First-principles data

According to v2-sregTM, BaPdAgBi2 [No. 129] has a density of states within about 0.4 eV of the Fermi level of 0.385 states/eV per atom.
According to PBEsol+U, Eu4As2O [No. 139] has a density of states within about 0.4 eV of the Fermi level of 0.086 states/eV per atom, a spin polarisation near the Fermi level of 94.12 % and a largest spin moment on one atom of 6.754 μB.
According to LDA, YZrNi2Al [No. 44] has a density of states within about 0.4 eV of the Fermi level of 0.937 states/eV per atom.
At the r2SCAN+rVV10 level, Pd3Al [No. 221] shows a density of states within about 0.4 eV of the Fermi level of 0.692 states/eV per atom.
At the PBEsol level, AgInSeS [R3m] (1 + 1 superlattice) (remark: doubtful: the average over energy may be far from the value at the Fermi level itself, and can even change the other way) shows a density of states within about 0.4 eV of the Fermi level of 0.329 states/eV per atom.
According to r2SCAN, TiTaCu [P4/nmm] has a density of states within about 0.4 eV of the Fermi level of 0.883 states/eV per atom.
According to MN15-L, CuRuAl2 [No. 123] (SL with (m, n) = (2, 2)) has a density of states within about 0.4 eV of the Fermi level of 0.326 states/eV per atom.
According to v2-sregTM, TiNbFe3Pt3 [No. 25] (SL with (m, n) = (1, 1)) (remark: doubtful) has a density of states within about 0.4 eV of the Fermi level of 0.581 states/eV per atom, a spin polarisation near the Fermi level of -62.89 % and a largest spin moment on one atom of 2.470 μB.
At the v2-sregTM level, LaZrCo2Si2 [P-3m1] shows a density of states within about 0.4 eV of the Fermi level of 0.809 states/eV per atom.
According to HSE06, TaNi2Al [No. 225] has a density of states within about 0.4 eV of the Fermi level of 0.390 states/eV per atom, a shear modulus (Hill average) of 71.64 GPa, a Young's modulus (Hill average) of 192.8 GPa, an elastic constant C11 of 264.5 GPa, an elastic constant C12 of 180.4 GPa and an elastic constant C44 of 102.4 GPa.
According to r2SCAN, Co2CuPtNi2Si6 [Pm] (1 + 1 superlattice) has a density of states within about 0.4 eV of the Fermi level of 0.439 states/eV per atom.
At the r2SCAN level, In2AlGaN3As [No. 156] (SL with (m, n) = (2, 2)) shows a density of states within about 0.4 eV of the Fermi level of 0.062 states/eV per atom.
At the MS0 level, Ti2Fe2Ni2GaAl [No. 115] shows a density of states within about 0.4 eV of the Fermi level of 0.387 states/eV per atom, a spin polarisation near the Fermi level of 76.17 % and a largest spin moment on one atom of 1.009 μB.
According to r2SCAN, ZrTiTe2 [No. 187] (SL with (m, n) = (4, 4)) has a density of states within about 0.4 eV of the Fermi level of 0.381 states/eV per atom.
At the SCAN level, CoZnSn [Amm2] shows a density of states within about 0.4 eV of the Fermi level of 0.580 states/eV per atom.
According to optB88-vdW, Ta4VWMn2 [No. 123] (SL with (m, n) = (1, 1)) has a density of states within about 0.4 eV of the Fermi level of 0.728 states/eV per atom.
According to LDA, PtAu5 [P4/mmm] has a density of states within about 0.4 eV of the Fermi level of 0.406 states/eV per atom.
According to r2SCAN, Li2YAg [F-43m] has a density of states within about 0.4 eV of the Fermi level of 0.895 states/eV per atom.
According to BLYP, Hf2C [No. 164] has a density of states within about 0.4 eV of the Fermi level of 0.779 states/eV per atom.
According to vdW-DF-cx, CaLaSe2 [No. 123] has a density of states within about 0.4 eV of the Fermi level of 0.349 states/eV per atom.
At the r2SCAN level, ZrTiMn4 [No. 216] (remark: doubtful) shows a density of states within about 0.4 eV of the Fermi level of 0.876 states/eV per atom, a spin polarisation near the Fermi level of 31.20 % and a largest spin moment on one atom of 1.816 μB.
At the optB86b-vdW level, BaMg2Pt [No. 63] shows a density of states within about 0.4 eV of the Fermi level of 0.544 states/eV per atom.
At the WC level, LuCuSi [No. 194] shows a density of states within about 0.4 eV of the Fermi level of 0.402 states/eV per atom.
At the r2SCAN level, Zr2WSiGe [P2/m] (4 + 4 superlattice) shows a density of states within about 0.4 eV of the Fermi level of 0.329 states/eV per atom.
At the HSE06 level, Sc2NAs [R-3m] shows a density of states within about 0.4 eV of the Fermi level of 0.172 states/eV per atom.
At the LDA level, UOTe [No. 129] (remark: doubtful) shows a density of states within about 0.4 eV of the Fermi level of 1.753 states/eV per atom and a spin polarisation near the Fermi level of 85.88 %.
According to LAK, SrRhO [No. 131] has a density of states within about 0.4 eV of the Fermi level of 0.667 states/eV per atom.
At the r2SCAN+D3(BJ)-ATM level, AuSF [No. 12] shows a density of states within about 0.4 eV of the Fermi level of 0.496 states/eV per atom.
At the LDA level, SrGeN [P4/nmm] shows a density of states within about 0.4 eV of the Fermi level of 0.189 states/eV per atom.
According to r2SCAN, Cu5Al [No. 189] has a density of states within about 0.4 eV of the Fermi level of 0.273 states/eV per atom.
According to HSE12s, Ni2GaSnAl [No. 13] (SL with (m, n) = (2, 2)) has a density of states within about 0.4 eV of the Fermi level of 0.176 states/eV per atom.
At the r2SCAN level, LaNiCuSi2 [P4/nmm] shows a density of states within about 0.4 eV of the Fermi level of 0.386 states/eV per atom.